We ran r²SCAN+rVV10 on orthorhombic GeAsS [#52] and found that its root-mean-square displacement of sulfur atoms along a at 298 K is 0.135 Å, its b-axis RMS displacement of S at 298 K is 0.129 Å and its rms displacement of S along c at 298 K is 0.128 Å.
We ran DFT (r2SCAN) on cubic Fr2YbAgF6 [#225] and found that its width of the fully spin-polarized energy window below the VBM is 0.11 eV and its opposite-spin conduction band edge above the CBM is 2.87 eV.
We ran DFT (r2SCAN) on the 193Ir Mössbauer resonance in orthorhombic Sc11Ir4In9 [#65] and found that its quadrupole splitting ΔE_Q of Ir is 4.60 mm/s, its principal EFG component V_zz at the Ir site is 27.1 ×10²¹ V/m² and its EFG asymmetry (Ir) is 0.80.
We ran r²SCAN+U shifted to the HSE06 gap on NiSb(PO4)2 [P21/m] and found that its refractive index at a wavelength of 589 nm is 1.14.
We ran r²SCAN with HSE06's shift on amorphous Sb17Te51Se32 and found that its calculated E_g (Tauc) is 0.845 eV and its refractive index (1550 nm) is 4.017.
We ran DFT (r2SCAN) on tetragonal La5AlSn2 [#140] and found that its principal EFG component V_zz at the Al site is -0.17 ×10²¹ V/m², its EFG asymmetry (Al) is 0.00, its Al quadrupolar coupling magnitude is 0.614 MHz and its highest NQR transition frequency for Al is 0.184 MHz.
When AuSn(10-11) deposited on SiO2(001) [P41212] is calculated with r²SCAN+rVV10 (remark: this method failed a lab check: work of separation), the ideal work of separation is 0.18 J/m^2.
When monoclinic NiPt6Cu [#12] is calculated with r²SCAN+SOC, the magnetocrystalline anisotropy energy per unit volume is 1.06 MJ/m³, the magneto-crystalline anisotropy energy E_MCA is 0.76 meV per magnetic atom, the anisotropy field is 10 T, the magnetic hardness parameter √(K/(μ₀M_s²)) is 4.32 and the upper limit of the energy product is 14 kJ/m³.